Calculated properties

Task: estimate the RPBE + dilute-defect thermodynamics result for Si on V's site in VSi2 (space group P6222) (remark: not checked against measurements).
Answer: E_f,eff (low T, stoichiometric composition) 3.20 eV

Q: What does LAK on r2SCAN geometries give for an O atom (bonded to 1 In and 3 Zn; 3.30 Å from the defect) at interstitial H (charge -1; as a hydroxyl; nearest metals Zn at 2.4 Å, Zn at 2.4 Å, In at 2.5 Å, In at 2.6 Å and Zn at 3.4 Å) in In-Zn-O in the amorphous phase (In:Zn at. ratio 1:3) (remark: such values missed their lab check; a learned potential made the glass; it may ionize in a larger cell; metals trap two of the electrons, and in HSE06 such forms are almost never as stable as charge +1; the sign means little, as η is near 1)?
A: The ¹⁷O quadrupole coupling constant (C_Q) is 1.50 MHz.

Task: estimate the r2SCAN ΔSCF result for an In atom (neighbours O at 2.13, 2.17, 2.18, 2.19, 2.25 and 2.26 Å; nearest metal In at 2.99 Å; 2.72 Å from the defect) at interstitial H (charge +1; as a hydroxyl; nearest metals Zn at 2.5 Å, Zn at 2.6 Å, In at 2.7 Å, In at 2.8 Å and Ga at 2.9 Å) in amorphous 1:1:2 indium-gallium-zinc oxide (remark: not checked against measurements; a learned potential made the glass; includes a lasting rearrangement of the glass; without the cell's charged background, about 0.2 eV higher per unit of positive charge).
Answer: In 3d core-level binding energy shift relative to the In average in the defect-free film 0.17 eV

Task: estimate the r2SCAN+rVV10 result for the ligand transfer F* + BCl3 → Cl* + BFCl2, which hands Cl to a top Zr atom (originally bonded to 5 F and 3 O; already with 2 Cl in place of as many F) on fluorinated monoclinic ZrO2(-111), with 18.0 F per nm² (1.33 nm² cell) (remark: the starting surface has a lower form; the surface is metastable, as it has a lower form).
Answer: TS Bader partial charge on the reacting Zr atom 2.62 e, TS Bader partial charge on the reacting F atom -0.84 e, TS Bader partial charge on the reacting B atom 2.17 e and TS Bader partial charge on the reacting Cl atom -0.62 e

Q: What does PBE0-D3(BJ)//ωB97X-D3(BJ) give for the gas-phase abstraction Ru(dmbd)(CO)3 + NH2 → Ru(CH3C(CH2)C(CH2)CH2)(CO)3 + NH3 (dmbd: 2,3-dimethylbutadiene) (remark: the same calculation in ωB97M-V missed its lab check on transition metals' reaction enthalpies)?
A: The enthalpy change from reactants to products at 298 K is -59.2 kJ/mol.

Q: What does r²SCAN give for zinc-blende Al₀.₇₅Sc₀.₂₅N doped with 6.25% Zn on the cation sublattice and compensated by 2.08% vacancies on the N sublattice (no applied stress, one SQS realization with cell contents Al₃₃Sc₁₂Zn₃N₄₇) (remark: not checked against measurements)?
A: The a lattice parameter is 4.505 angstrom.

Task: estimate the PBEsol + Landauer transport result for the Σ3 (22-1)/(001)[1-10] asymmetric tilt grain boundary in CsCl-type RhAl (remark: the same calculation in r2SCAN missed its lab check on pure metals' clean boundaries).
Answer: specific resistance 3.68 fΩ m², average electron reflection coefficient, incident from the (221̄) grain 60.5 %, average electron reflection coefficient, incident from the (001) grain 64.7 % and Landauer conductance per unit area 0.1699 ×10¹⁵ S/m²

Task: estimate the r2SCAN+rVV10 result for a surface Si atom (bonded to 3 N, and to C of the adsorbate; 0.2 Å below the adsorbate-free surface's top heavy atom; one of 2 alike) beside reacted AlMe2Cl (split into Al (on N), 2 × CH3 (on Si) and Cl (on Si)) on clean β-Si₃N₄(0001) surface (surface coverage 0.67 nm⁻²) (remark: the surface is metastable, as it has a lower form; other products may be lower).
Answer: minimum Si–N bond length 1.73 angstrom, largest bonded Si–N distance 1.78 angstrom and d(Si–C_ads) 1.87 angstrom

Q: What does r2SCAN+rVV10 give for a free-standing HfO₂ slab (parent phase: monoclinic P21/c, orientation: (010), cation layers: 6) (adsorbate density 1 H₂O/26 Å² on each face) (remark: not checked against measurements; sensitive to the arrangement of H)?
A: The mean bond length of oxygen with 2 cation neighbours on the face of higher vacuum level E_vac is 2.01 angstrom, the Bader charge averaged over O atoms bound to 2 cations on the face of higher vacuum level is -1.26 e, the mean bond length of oxygen with 3 cation neighbours on the face of higher vacuum level E_vac is 2.13 angstrom, the Bader charge averaged over O atoms bound to 3 cations on the face of higher vacuum level is -1.32 e, the mean d(cation–OH) for OH bonded to 2 cations on the face with higher E_vac is 2.14 angstrom and the average net Bader charge of OH with 2 cation neighbors at the higher-vacuum-level surface is -0.67 e.

Q: What does harmonic transition-state theory on r2SCAN+rVV10//rev-vdW-DF2 give for Ir–F bond scission in IrF* to give Ir* and F* on Si-modified Ir(111) (16.5 Si adatoms per nm²) (periodic surface cell of 1.03 square nanometres) (remark: the same calculation in rev-vdW-DF2 missed its lab check on clean surfaces' barriers; the surface itself rearranges; the layer rearranges into a lower form than its reference; the layer has a lower arrangement that the search missed; the barrier may be far too high, as the path may not begin at the reactant's lowest pose; counts from the reactant's rearranged layer; the top may be too high, as its layer is in a higher form than the reactant's; the layer is metastable)?
A: The 200 °C forward rate constant, log10(k/s⁻¹) is 5.4, the 300 °C forward rate constant, log10(k/s⁻¹) is 6.6 and the 400 °C forward rate constant, log10(k/s⁻¹) is 7.5.

Q: What does r2SCAN+rVV10 give for lone tin atom on a free-standing one-layer 1H-MoS₂ membrane with one missing S atom in the top face (remark: this method missed its lab check)?
A: The binding energy at the most stable site, relative to the free atom (positive = bound) is 3.44 eV, the penetration transition-state energy vs. free atom is 3.68 eV, the lowest-energy-site energy with respect to bulk tin is -0.05 eV, the energy of the penetration transition state referenced to bulk Sn is 7.08 eV, the lowest-energy-site energy with respect to an adatom on the pristine monolayer is -2.25 eV and the transition-state energy for passing through the sheet, relative to an adatom on the pristine sheet is 4.87 eV.

Task: estimate the PBEsol ΔSCF on r2SCAN+rVV10 geometries result for a C atom (bonded to 3 H and C) of intact adsorbed Si(nPr)Cl3 on pristine TiN(100) (surface coverage 0.86 nm⁻²) (remark: its lab check passed, but had no case like this; at best metastable, as a reacted form is lower; a bond of the surface opens; the hole is probably overscreened in this small cell).
Answer: C 1s core-electron binding energy (CEBE) from EF on a scale anchored to one measured line 285.86 eV

Task: estimate the scalar-relativistic Hartree-Fock result for a free pair of neutral manganese and tantalum atoms (lowest electronic state found, relative to the separated-atom limit) (remark: not checked against measurements).
Answer: potential energy of interaction with the atoms 0.7 Å apart 669.7 eV, potential energy of interaction with the atoms 0.8 Å apart 373.7 eV and potential energy of interaction with the atoms 0.9 Å apart 215.0 eV

Q: What does r2SCAN+rVV10 with HSE06 band edges give for a substitutional La impurity at the Cd site (La_Cd) in wurtzite cadmium selenide (space group P6₃mc, no. 186) (atoms exchanged with reservoirs of the pure elements) (remark: not checked against measurements)?
A: The defect formation enthalpy with the Fermi energy at midgap is -3.06 eV and the stable charge state q at midgap EF is 1 e.

Q: What does LAK on r2SCAN geometries give for an O atom (bonded to 4 In at 2.14 to 2.28 Å) (the lower in coupling of 2 such) in In₂O₃ with an amorphous structure (pristine, quenched model 3) (remark: such values missed their lab check; a learned potential made the glass)?
A: The ¹⁷O quadrupole coupling constant (C_Q) is -2.96 MHz.

Q: What does HSE06 on r2SCAN+rVV10 geometries give for NaCl-type Al₀.₆₇Sc₀.₃₃N with Lu substituting 2.08% of the cations (no applied stress, one SQS realization with cell contents Al₃₁Sc₁₆LuN₄₈) (remark: not checked against measurements)?
A: The valence band offset relative to the wurtzite phase (anion-aligned) is 1.21 eV and the conduction-band offset relative to the wurtzite phase, aligned at the anions is -1.08 eV.

Q: What does LAK on r2SCAN geometries give for an In atom (bonded to 6 O; 2.98 Å from the defect) at interstitial H (charge -1; as H on metal; nearest metals Zn at 1.6 Å, In at 2.1 Å, In at 2.9 Å, In at 3.0 Å and In at 3.1 Å) in amorphous In-Ga-Zn oxide (In:Ga:Zn = 4:2:3) (remark: such values missed their lab check, which had only other elements; a learned potential made the glass; usually not the lowest form at this charge)?
A: The ¹¹⁵In quadrupolar coupling constant C_Q is 156 MHz.

Task: estimate the detailed balance with unit sticking on optB88-vdW//rev-vdW-DF2 result for cyclopentadiene (C5H6) on the mixed Al/Ir termination of IrAl(110) (remark: the same calculation in rev-vdW-DF2 missed its lab check on binding energies).
Answer: log10 k_des(200 °C) in s⁻¹ -0.6, log10 k_des(300 °C) in s⁻¹ 2.7 and log10 k_des(400 °C) in s⁻¹ 5.0

Task: estimate the HSE06 ΔSCF on r2SCAN+rVV10 geometries result for a surface Si atom (bonded to 3 Si, and to Al of the adsorbate; level with the adsorbate-free surface's top heavy atom) beside the adsorbed product of the step Si-H* + AlCl3 → Si-AlCl2* + HCl on H-terminated Si(100)-(2×1) (one H per dimer atom) (surface coverage 0.85 nm⁻²) (remark: its lab check passed, but had no case like this; the product may have lower forms).
Answer: silicon 2p3/2 ionisation energy referred to the adsorbate-free surface's vacuum level after calibration against a single measured line 103.97 eV and ΔEB(Si 2p3/2) relative to the substrate line 0.06 eV

Task: estimate the r2SCAN+rVV10 result for a free-standing (100) film of 6 cation layers cut from polar orthorhombic (Pca21) Hf0.5Zr0.5O2 (polar axis c, Hf and Zr in alternate planes, with 2 × (O replaced by 2 F) on each face per 26 Å² cell) (remark: not checked against measurements; the k-mesh can miss a band edge).
Answer: bulk-based EA of the positively polarized surface 4.87 eV and E_vac − E_CBM(bulk) at the negative polar face 4.98 eV

Task: estimate the HSE06//r2SCAN+rVV10 result for HF-treated MoO₃(010) (alpha phase, bare before treatment, 3.1 molecules adsorbed per nm²) (in-plane supercell area: 1.29 nm2) (remark: the slab may be too thin).
Answer: valence band maximum of the slab's upper half relative to vacuum -9.66 eV and LUMO energy of the top half of the slab with respect to the vacuum level -6.39 eV

Q: What does ωB97X-D3(BJ) give for gaseous SnFCl⁻ (doublet, anion of: chlorofluorotin)?
A: The q_Hirshfeld(Sn) is -0.15 e, the q_Hirshfeld(F) is -0.41 e, the q_Hirshfeld(Cl) is -0.44 e, the spin population (Hirshfeld) of the tin atom is 0.91, the spin population (Hirshfeld) of the fluorine atom is 0.04 and the spin population (Hirshfeld) of the chlorine atom is 0.05.

Q: What does r2SCAN-D4//ωB97X-D3(BJ) give for the gas-phase ion-pair formation e⁻ + InH3(OMe2) → InH3⁻ + Me2O⁺ + e⁻ (remark: not checked against measurements)?
A: The 0 K thermochemical limit for the reaction is 9.39 eV.

Q: What does LDA give for Ga-substituted wurtzite Al₀.₆₇Sc₀.₃₃N (16.7% cation-site substitution) ((0001) epitaxial film, biaxial strain of -2%, alloy modelled by one Al₂₄Sc₁₆Ga₈N₄₈ SQS, spatially uniform P reversal passing through hexagonal BN-like layers)?
A: The c-axis spontaneous polarization, half the polarization change on switching is 125.7 μC cm⁻².

Q: What does PBEsol + defect scattering theory give for Ca on Ta's site in Ta (space group Im-3m)?
A: The dρ_0/dc (c → 0) is 5.43 μΩ cm per at.%.

Q: What does HSE give for polar orthorhombic (Pca21) HfO₂ with Al on 3.12% of the cation sites and F on 1.56% of the anion sites (zero stress, single Hf₃₁AlO₆₃F SQS, single domain, axis 1 ∥ long axis, axis 3 ∥ P (fluorite reference)) (remark: not checked against measurements)?
A: The stiffness matrix element C11 is 347 GPa, the stiffness matrix element C22 is 413 GPa, the stiffness matrix element C33 is 409 GPa, the stiffness matrix element C23 is 132 GPa, the stiffness matrix element C13 is 95 GPa and the stiffness matrix element C12 is 131 GPa.

Task: estimate the r2SCAN+rVV10//rev-vdW-DF2 result for Al(CH3)3Br adsorbed on Al/Sc-terminated Al3Sc(111) (remark: the same calculation in rev-vdW-DF2 missed its lab check; an adsorbate has partly split).
Answer: formation energy relative to Al(s), HBr(g), CH₄(g) and H₂(g) -0.46 eV

Task: estimate the PBE0-D3(BJ) result for gaseous LaCp2(SiMe3).
Answer: minimum La-C distance from the central atom to a ligand 2.740 angstrom, longest La–C distance from central atom to ligand 2.804 angstrom, r(La-Si) between the central atom and the ligand 3.045 angstrom, IAO partial charge of the central La atom 0.95 e and q_Bader(La), central atom 1.73 e

Q: What does r2SCAN ΔSCF give for an O atom (of a hydroxyl; neighbours Ga at 1.89 Å (which has 4 O), In at 2.13 Å (5 O); H at 0.977 Å; 0.98 Å from the defect) at interstitial H (charge -1; as a hydroxyl; nearest metals Ga at 2.4 Å, In at 2.6 Å, In at 2.7 Å, Zn at 3.3 Å and In at 3.6 Å) in amorphous 3:1:2 indium-gallium-zinc oxide (remark: a learned potential made the glass; it may ionize in a larger cell; metals trap two of the electrons, and in HSE06 such forms are almost never as stable as charge +1; without the cell's charged background, about 0.2 eV higher per unit of positive charge)?
A: The O 1s core-level binding energy shift relative to the O average in the defect-free film is 1.58 eV.

Task: estimate the harmonic transition-state theory on optB88-vdW//rev-vdW-DF2 result for the decomposition of surface-bound MoOCl₄ to surface-bound MoOCl₃ and Cl on Mo(110) with 14.3 coadsorbed Zn atoms per nm² (periodic surface cell of 1.12 square nanometres) (remark: the same calculation in rev-vdW-DF2 missed its lab check on clean surfaces' barriers; DFT didn't follow the whole path; may be too fast, as any rise to the separated fragments isn't counted).
Answer: 200 °C forward rate constant, log10(k/s⁻¹) 8.1, 300 °C forward rate constant, log10(k/s⁻¹) 8.9, 400 °C forward rate constant, log10(k/s⁻¹) 9.5 and log10 of the reactive sticking probability at 300 °C 0.0

Q: What does HSE06 on r2SCAN geometries give for an O atom (bonded to 1 Ga and 3 Zn; 3.02 Å from the defect) at interstitial H (charge -1; as a hydroxyl; nearest metals Zn at 2.4 Å, Ga at 2.5 Å, Zn at 2.6 Å, In at 2.8 Å and In at 3.0 Å) in amorphous 5:1:6 indium-gallium-zinc oxide (remark: such values missed their lab check; a learned potential made the glass; it may ionize in a larger cell; metals trap two of the electrons, and in HSE06 such forms are almost never as stable as charge +1)?
A: The ¹⁷O quadrupole coupling constant (C_Q) is -3.49 MHz.

Task: estimate the rev-vdW-DF2 result for an adlayer of MoCp on Si-terminated Mo3Si(110) (periodic surface cell of 1.35 square nanometres) (remark: not checked against measurements).
Answer: adsorbate formation energy averaged over the layer, 0.7 nm⁻², with chemical potentials set by Mo(s), CH₄(g) and H₂(g) 4.22 eV, adsorbate formation energy averaged over the layer, 1.5 nm⁻², with chemical potentials set by Mo(s), CH₄(g) and H₂(g) 4.27 eV, adsorbate formation energy averaged over the layer, 2.2 nm⁻², with chemical potentials set by Mo(s), CH₄(g) and H₂(g) 4.33 eV, adsorbate formation energy averaged over the layer, 3.0 nm⁻², with chemical potentials set by Mo(s), CH₄(g) and H₂(g) 4.74 eV and adsorbate formation energy averaged over the layer, 4.4 nm⁻², with chemical potentials set by Mo(s), CH₄(g) and H₂(g) 5.24 eV